First-principles data

When rhombohedral PbSiC2 (#160) (using the SnSiC2 cell parameters) is calculated with SevenNet-l3i5 (machine-learned potential), the C44 is 61.60 GPa.